Calculated properties

Task: estimate the DFT (r2SCAN) result for tetragonal HfTiSi (space group P4/nmm).
Answer: out-of-plane (c-axis) ρλ product 21.55 10⁻¹⁶ Ω m² and total energy with respect to the P-62m structure 28.48 meV/atom

Task: estimate the DFT (r2SCAN) result for La2Ni2GeP (space group P-6m2).
Answer: out-of-plane (c-axis) ρλ product 131.6 10⁻¹⁶ Ω m²